r2SCAN-D4/SMD//B3LYP-D4 with 12 explicit outer waters predicts that the aqueous equilibrium [Cu(C2H4NO2)(H2O)4]⁺ ⇌ [Cu(C2H4NO2)(OH)(H2O)2] + H2O + H⁺ (ligand, in any protonation state: glycinate) (remark: the same calculation in ωB97M-V/SMD missed its lab check; the method's mean absolute error on like measurements is 2.6 log units) has an acidity constant pK_a at 25 °C of 3.9.
r2SCAN-D4/SMD//B3LYP-D4 with no outer waters and a literature proton hydration energy gives aqueous H⁺ dissociation ([VO₂Cl(H₂O)₃] = [VO₂Cl(OH)]⁻ + 2 H₂O + H⁺) (remark: the same calculation in ωB97M-V/SMD missed its lab check; the method's mean absolute error on like measurements is 4.0 log units) an acidity constant pK_a at 25 °C of -6.1.
r2SCAN-D4/SMD//B3LYP-D4 with no outer waters and a literature proton hydration energy predicts that the reaction [VO₂Cl₂]⁻ + H₂O ⇌ [VO₂Cl₂(OH)]²⁻ + H⁺ in aqueous solution (remark: the same calculation in ωB97M-V/SMD missed its lab check; the method's mean absolute error on like measurements is 4.0 log units) has an acidity constant pK_a at 25 °C of 12.1.
ωB97M-V/SMD//B3LYP-D4 with no outer waters and a literature proton hydration energy gives H⁺ release from aqueous [Te(OH)₃(H₂O)₂]⁺ with elimination of H₂O to form dissolved [TeO(OH)₂(H₂O)] (remark: this method missed its lab check; the method's mean absolute error on like measurements is 4.1 log units) an acidity constant pK_a at 25 °C of -0.2 and a ΔG° of reaction at 25 °C of -1.1 kJ/mol.
r2SCAN-D4/SMD//B3LYP-D4 with 12 explicit outer waters predicts that [ReO₃F(H₂O)₂] = [ReO₃F(OH)]⁻ + H₂O + H⁺ in water (remark: the same calculation in ωB97M-V/SMD missed its lab check; the method's mean absolute error on like measurements is 2.6 log units) has an acidity constant pK_a at 25 °C of 4.3.
DLPNO-CCSD(T)/CBS//B3LYP-D4 plus ωB97M-V/SMD solvation with no outer waters and a literature proton hydration energy gives [TiF₃(OH)(H₂O)₂] = [TiF₃(OH)₂]⁻ + H₂O + H⁺ in water (remark: the same calculation in ωB97M-V/SMD missed its lab check; the method's mean absolute error on like measurements is 4.4 log units) an acidity constant pK_a at 25 °C of 4.9.
ωB97M-V/SMD//B3LYP-D4 with no outer waters and a literature proton hydration energy gives the dissociation H₂O₂ ⇌ HO₂⁻ + H⁺ in water (ligand, in any protonation state: peroxide) (remark: this method missed its lab check; the method's mean absolute error on like measurements is 3.0 log units) an acidity constant pK_a at 25 °C of 17.0 and a ΔG° of reaction at 25 °C of 96.8 kJ/mol.
ωB97M-V/SMD//B3LYP-D4 with 12 explicit outer waters gives H⁺ release from aqueous [Cr(OH)₂(H₂O)₄]⁺ to form dissolved [Cr(OH)₃(H₂O)₃] (remark: this method missed its lab check; the method's mean absolute error on like measurements is 1.6 log units) an acidity constant pK_a at 25 °C of 6.3 and a ΔG° of reaction at 25 °C of 35.9 kJ/mol.